zinc-blende GaP [F-43m], Si on Ga's site next to Si on Ga's site, charge +1, spin 1/2, about C2v symmetry, nucleus: Ga with 4 P at 2.35 to 2.39 Å, 3.78 Å from the atom with the most spin, mean of 4 alike by DD-PBE0 on HSE06 geometries (remark: the isotropic part lacks core polarization) -> A_iso(⁶⁹Ga) 16.7 MHz, axial hyperfine coupling constant b of ⁶⁹Ga (with A∥ = a + 2b) -0.58 MHz
zinc-blende gallium arsenide, carbon–gallium complex (C_As–Ga_As), charge 0, spin 1/2, about Cs symmetry, nucleus: Ga with 3 Ga at 2.38 to 2.52 Å, part of the defect and with the most spin by r2SCAN on HSE06 geometries (remark: probably depends on the cell's size; the isotropic part lacks core polarization; in a test radical the isotropic part was over 25% off the all-electron value) -> A_iso(⁶⁹Ga) -151 MHz, axial hyperfine coupling constant b of ⁶⁹Ga (with A∥ = a + 2b) 80.1 MHz
wurtzite gallium nitride, cadmium–indium complex (Cd_Ga–In_Ga), charge 0, spin 1/2, about Cs symmetry, nucleus: Ga with 4 N at 1.89 to 1.95 Å, 3.91 Å from the atom with the most spin, mean of 2 alike by PBEsol on HSE06 geometries (remark: the isotropic part lacks core polarization) -> A_iso(⁶⁹Ga) -24.5 MHz, axial hyperfine coupling constant b of ⁶⁹Ga (with A∥ = a + 2b) -1.05 MHz
β-gallium oxide [C2/m, no. 12], beryllium–lithium complex (Be_Ga–Li_Ga), charge 0, spin 1/2, on the Ga site with 4 O at a mean 1.84 Å and the Ga site with 4 O at a mean 1.84 Å, about C1 symmetry, nucleus: Ga with 6 O at 1.94 to 2.08 Å, 1.96 Å from the atom with the most spin by PBEsol on HSE06 geometries (remark: the isotropic part lacks core polarization) -> A_iso(⁶⁹Ga) -54.0 MHz, axial hyperfine coupling constant b of ⁶⁹Ga (with A∥ = a + 2b) 0.53 MHz